Computed values

| crystal | method | remark | result |
|---|---|---|---|
| Cmce P(010) on P4/nmm SmSF(001) | r2SCAN+rVV10 | - | interfacial work of separation 0.31 J m-2; shortest nearest-neighbor distance across the interface 3.41 angstrom; interfacial dipole energy -0.21 eV |
| Pb(111) on LaB6(111) (calcium hexaboride structure) | r2SCAN+rVV10 | - | interfacial work of separation 0.77 J m-2; metal–substrate work of adhesion W$_a$ (not exceeding 2σ_metal) 0.77 J m-2; wetting angle θ 49 degrees; interfacial separation 2.58 angstrom |
| Fm-3m ErSb(100) on Pm-3m ZrRu(100) | r2SCAN+rVV10 | - | interfacial work of separation 2.87 J m-2; shortest nearest-neighbor distance across the interface 2.60 angstrom; Φ(ErSb) − Φ(ZrRu) 0.15 eV |
| hexagonal Ti$_3$Se$_4$(11$\bar{2}$0) with a rutile-type RuO$_2$(101) overlayer | r2SCAN+rVV10 | - | interfacial work of separation 1.90 J m-2; shortest nearest-neighbor distance across the interface 1.80 angstrom; Φ(RuO$_2$) − Φ(Ti$_3$Se$_4$) 0.89 eV |
| cubic ZnS(110) with a cubic MgSe$_2$(110) overlayer | r2SCAN+rVV10 | - | interfacial work of separation 0.63 J m-2; shortest nearest-neighbor distance across the interface 2.41 angstrom; interfacial dipole energy -0.10 eV |
| Fm-3m Ni(100) on P4/nmm Ta2Se(001) | r2SCAN+rVV10 | - | interfacial work of separation 1.62 J m-2; shortest nearest-neighbor distance across the interface 2.38 angstrom; Φ(Ni) − Φ(Ta$_2$Se) 1.42 eV |
| grossite CaAl$_4$O$_7$(110) with a NaCl-type InTe(111) overlayer | r2SCAN+rVV10 | this method failed a lab check: work of separation | interfacial work of separation 0.91 J m-2 |
| hexagonal ScTe(10$\bar{1}$1) with a hexagonal NbN(10$\bar{1}$0) overlayer | r2SCAN+rVV10 | - | interfacial work of separation 1.96 J m-2; shortest nearest-neighbor distance across the interface 2.08 angstrom; Φ(NbN) − Φ(ScTe) 2.02 eV |
| orthorhombic Sr$_2$SnS$_4$(100) with a hexagonal AuSn(10$\bar{1}$1) overlayer | r2SCAN+rVV10 | this method failed a lab check: work of separation | interfacial work of separation 0.55 J m-2 |
| hexagonal YSF(0001) with a hexagonal Zr(10$\bar{1}$0) overlayer | r2SCAN+rVV10 | this method failed a lab check: work of separation | interfacial work of separation 1.39 J m-2 |
| tetragonal PbTiO$_3$(100) with a cubic CdS(110) overlayer | r2SCAN+rVV10 | - | interfacial work of separation 0.75 J m-2; shortest nearest-neighbor distance across the interface 2.33 angstrom; interfacial dipole energy 1.20 eV |
| P-4m2 AlGaAs2(112) [zincblende (110)] on P-4m2 AlInP2(100) [zincblende (110)], fit 4 | r2SCAN+rVV10 | - | interfacial work of separation 2.04 J m-2; distance between the closest film and substrate atoms 2.36 angstrom; dipole at the interface -0.04 eV |
| cubic CaS(100) with a B1 TbTe(100) overlayer | r2SCAN+rVV10 | this method failed a lab check: work of separation | interfacial work of separation 0.45 J m-2 |
| cubic ZrO$_2$(111) with a B35 CoSn(0001) overlayer | r2SCAN+rVV10 | this method failed a lab check: work of separation | interfacial work of separation 1.42 J m-2 |
| tetragonal AgYTe$_2$(001) with a tetragonal Na$_2$HgO$_2$(001) overlayer | r2SCAN+rVV10 | - | interfacial work of separation 0.43 J m-2; shortest nearest-neighbor distance across the interface 2.09 angstrom; interfacial dipole energy -1.71 eV |
| cubic SnF$_3$(100) with an orthorhombic Cu$_2$ZnSiS$_4$(110) overlayer | r2SCAN+rVV10 | - | interfacial work of separation 0.30 J m-2; shortest nearest-neighbor distance across the interface 2.05 angstrom; interfacial dipole energy -0.10 eV |